Crystal	Symmetry	System	Method	Electronic DOS in a window of about ±0.2 eV centered on the Fermi energy [states/eV per atom]
LiMg2Sn	Cm	(010) surface, 8.3 Å film	DFT-LDA	0.219